Simulation summary

Crystal & Method & Remark & Hopping diffusion barrier in the second easiest direction [eV] \\
\hline
a single Cu adatom on Si(100)-(2×1), with one H on each dimer atom & r²SCAN+rVV10 & this method missed its lab check on barriers; a lower route may have been missed; the adatom is metastable, as it's lower once it enters or rearranges the surface; it may sink or react before it hops; it has partly or wholly broken a bond of the surface; may depend on the cell and k-mesh & 0.335 \\
single Ru adatom on uncoated AlN(10$\bar{1}$0) & HSE06//r²SCAN+rVV10 & the same calculation in r2SCAN+rVV10 missed its lab check on barriers; functionals disagree on its spin & 1.058 \\